r2SCAN ΔSCF on r2SCAN+rVV10 geometries predicts that an O atom (in C2H3O2; bonded to C; accepting 2 H bonds from O) of reacted acetic acid (split into C2H3O2 (on Al) and H (on O)) on (3OH + H2O)/AlN(0001) with one adsorbate on each top-layer Al (at a coverage of 1.00/nm²) (remark: not checked against measurements; the slab has an unscreened polarization field; the surface is metastable, as it has a lower form; other products may be lower) has a chemical shift ΔE_b of the oxygen 1s binding energy relative to oxygen bonded to carbon in AcOH vapour of -1.18 eV, an initial-state component of the O 1s binding energy shift with respect to O bound to C in gaseous AcOH of 0.44 eV and an O 1s core-level shift minus its initial-state part, relative to O bonded to C in gas-phase AcOH of -1.62 eV. HSE06 ΔSCF gives an O atom (bonded to 2 Si at 1.60 Å with an angle of 156°; 3.2 Å from the defect's centre; 4.6 Å into the amorphous SiO2 from the other interface) at an O dangling bond (backed by one Si) with Cl in place of the O (charge 0; 5.5 Å into the amorphous SiO2 from the interface) in a stack of model structure 3 for the SiO2-on-Si(001) system (remark: atoms' shifts narrowly missed their lab check; one small model of the interface) an O 1s chemical shift from the average binding energy in the bulk-like region of the amorphous SiO2 in the absence of the defect of -0.13 eV.